Q: What does r2SCAN give for orthorhombic PtYGe in Pnma?
A: The 4p-projected electron count per Ge site in the occupied bands is 3.0 and the normalized first moment of the occupied Ge 4p projected density of states about EF is -3.30 eV.

Q: What does r²SCAN+rVV10 give for La2Pt2Bi in P4/mbm?
A: The 5d-projected electron count per La site in the occupied bands is 2.1, the normalized first moment of the occupied La 5d projected density of states about EF is -2.93 eV, the 4f-projected electron count per La site in the occupied bands is 0.2, the normalized first moment of the occupied La 4f projected density of states about EF is -2.20 eV, the 5d-projected electron count per Pt site in the occupied bands is 9.0 and the normalized first moment of the occupied Pt 5d projected density of states about EF is -3.20 eV.

Q: What does r2SCAN give for hexagonal CuPdRhMg3Y3 in P-6?
A: The 4d-projected electron count per Y site in the occupied bands is 2.2, the normalized first moment of the occupied Y 4d projected density of states about EF is -2.00 eV, the 4d-projected electron count per Rh site in the occupied bands is 8.6, the normalized first moment of the occupied Rh 4d projected density of states about EF is -2.42 eV, the 4d-projected electron count per Pd site in the occupied bands is 9.4 and the normalized first moment of the occupied Pd 4d projected density of states about EF is -3.36 eV.

Task: estimate the r²SCAN+rVV10 result for rhombohedral AlBr3·6H2O in R-3c.
Answer: 3p-projected electron count per Al site in the occupied bands 0.7, occupied Al 3p band center relative to the valence band maximum -6.52 eV, 2p-projected electron count per O site in the occupied bands 5.0, occupied O 2p band center relative to the valence band maximum -5.72 eV, 1s-projected electron count per H site in the occupied bands 0.4 and occupied H 1s band center relative to the valence band maximum -7.97 eV

Task: estimate the r2SCAN result for orthorhombic Cu3LaSr in Cmcm.
Answer: 5d-projected electron count per La site in the occupied bands 2.4, normalized first moment of the occupied La 5d projected density of states about EF -2.27 eV, 4f-projected electron count per La site in the occupied bands 0.2, normalized first moment of the occupied La 4f projected density of states about EF -1.96 eV, 3d-projected electron count per Cu site in the occupied bands 9.8 and normalized first moment of the occupied Cu 3d projected density of states about EF -3.13 eV

Q: What does r2SCAN give for tetragonal RuMg4Y5 in P4/mmm?
A: The 4d-projected electron count per Y site in the occupied bands is 2.4, the normalized first moment of the occupied Y 4d projected density of states about EF is -1.29 eV, the 4d-projected electron count per Ru site in the occupied bands is 7.5 and the normalized first moment of the occupied Ru 4d projected density of states about EF is -1.76 eV.

Q: What does r²SCAN+rVV10 give for monoclinic ErCl3 in C2/m?
A: The 5d-projected electron count per Er site in the occupied bands is 1.7, the 3p-projected electron count per Cl site in the occupied bands is 5.4 and the occupied Cl 3p band center relative to the valence band maximum is -1.23 eV.

Task: estimate the r²SCAN+rVV10 result for orthorhombic MnCuBi2Se5 in Cmc21.
Answer: 6s-projected electron count per Bi site in the occupied bands 1.9, normalized first moment of the occupied Bi 6s projected density of states about EF -10.83 eV, 6p-projected electron count per Bi site in the occupied bands 2.4, 3d-projected electron count per Cu site in the occupied bands 9.6, normalized first moment of the occupied Cu 3d projected density of states about EF -2.44 eV and 3d-projected electron count per Mn site in the occupied bands 5.3